Computed values

Calculations on complex formation in water (CO3²⁻ + [Fe(H2O)6]³⁺ ⇌ [Fe(HCO3)(OH)(H2O)4]⁺ + H2O) (ligand, in any protonation state: carbonate) with PBE0-D3(BJ)/SMD//B3LYP-D4 with 12 explicit outer waters (remark: the same calculation in ωB97M-V/SMD missed its lab check; the method's mean absolute error on like measurements is 2.2 log units) yield a log₁₀ K_bind (25 °C) of 12.4.

Calculations on Cu(C2H4NO2)(H2O)(aq) + C2H4NO2⁻ = Cu(C2H4NO2)2⁻ + H2O (ligand, in any protonation state: glycinate) with ωB97M-V/SMD//B3LYP-D4 with 12 explicit outer waters plus a DLPNO-CCSD(T) correction found without them (remark: the same calculation in ωB97M-V/SMD missed its lab check; the method's mean absolute error on like measurements is 2.3 log units) yield a log₁₀ K_bind (25 °C) of 6.0.

With ωB97M-V/SMD//B3LYP-D4 with no outer waters, we obtain for inner-sphere complex formation in water ([Ru(H2O)6]³⁺ + F⁻ ⇌ [RuF(H2O)5]²⁺ + H2O) (remark: this method missed its lab check; the method's mean absolute error on like measurements is 8.1 log units) a log₁₀ K_bind (25 °C) of 21.7 and a ΔG° of reaction at 25 °C of -123.7 kJ mol⁻¹.

With ωB97M-V/SMD//B3LYP-D4 with 12 explicit outer waters plus a DLPNO-CCSD(T) correction found without them, we obtain for [Hg(H2O)6]²⁺(aq) + NH3(aq) ⇌ [Hg(NH3)(H2O)5]²⁺(aq) + H2O (remark: the same calculation in ωB97M-V/SMD missed its lab check; the method's mean absolute error on like measurements is 2.3 log units) a log₁₀ K_bind (25 °C) of 10.1.

Calculations on [Cu(H2O)4]⁺(aq) + C3H6NO2⁻(aq) ⇌ [Cu(C3H6NO2)(H2O)](aq) + 3 H2O (ligand, in any protonation state: L-alaninate) with r2SCAN-D4/SMD//B3LYP-D4 with 12 explicit outer waters (remark: the same calculation in ωB97M-V/SMD missed its lab check; the method's mean absolute error on like measurements is 1.9 log units) yield a log₁₀ K_bind (25 °C) of 7.5.

Calculations on the aqueous complexation reaction [Bi(H2O)8]³⁺ + C3H3N2⁻ = [Bi(C3H4N2)(OH)(H2O)5]²⁺ + 2 H2O (ligand, in any protonation state: imidazole) with PBE0-D3(BJ)/SMD//B3LYP-D4 with no outer waters (remark: the same calculation in ωB97M-V/SMD missed its lab check; the method's mean absolute error on like measurements is 8.8 log units) yield a log₁₀ K_bind (25 °C) of 23.0.

With r2SCAN-D4/SMD//B3LYP-D4 with no outer waters, we obtain for [VO(H2O)5]²⁺(aq) + NH3(aq) ⇌ [VO(NH3)(H2O)4]²⁺(aq) + H2O (remark: the same calculation in ωB97M-V/SMD missed its lab check; the method's mean absolute error on like measurements is 8.8 log units) a log₁₀ K_bind (25 °C) of 6.7.

Calculations on the reaction [Sn(H2O)5]²⁺ + NH2OH ⇌ [Sn(NH2OH)(H2O)5]²⁺ in aqueous solution (ligand, in any protonation state: hydroxylamine) with LC-ωPBE-D3(BJ)/SMD//B3LYP-D4 with no outer waters (remark: the same calculation in ωB97M-V/SMD missed its lab check; the method's mean absolute error on like measurements is 8.8 log units) yield a log₁₀ K_bind (25 °C) of 3.6.

With LC-ωPBE-D3(BJ)/SMD//B3LYP-D4 with no outer waters, we obtain for [Ru(NH3)(H2O)5]²⁺(aq) + NH3(aq) ⇌ [Ru(NH3)2(H2O)4]²⁺(aq) + H2O (remark: the same calculation in ωB97M-V/SMD missed its lab check; the method's mean absolute error on like measurements is 8.8 log units) a log₁₀ K_bind (25 °C) of 9.7.

With LC-ωPBE-D3(BJ)/SMD//B3LYP-D4 with no outer waters, we obtain for [Ag(H2O)5]⁺(aq) + C2H3O2⁻(aq) ⇌ [Ag(C2H3O2)(H2O)2](aq) + 3 H2O (ligand, in any protonation state: acetate) (remark: the same calculation in ωB97M-V/SMD missed its lab check; the method's mean absolute error on like measurements is 8.8 log units; a structure keeps a stray imaginary mode) a log₁₀ K_bind (25 °C) of 6.4.

Calculations on the aqueous equilibrium [Cu(H2O)6]²⁺ + C3H4N2 ⇌ [Cu(C3H4N2)(H2O)4]²⁺ + 2 H2O (ligand, in any protonation state: imidazole) with ωB97M-V/SMD//B3LYP-D4 with no outer waters (remark: this method missed its lab check; the method's mean absolute error on like measurements is 8.1 log units) yield a log₁₀ K_bind (25 °C) of 5.6 and a ΔG° of reaction at 25 °C of -32.2 kJ mol⁻¹.

With ωB97M-V/C-PCM//B3LYP-D4 with no outer waters, we obtain for the aqueous equilibrium [Ce(H2O)8]³⁺ + Br⁻ ⇌ [CeBr(H2O)8]²⁺ (remark: the same calculation in ωB97M-V/SMD missed its lab check) a log₁₀ K_bind (25 °C) of 8.0.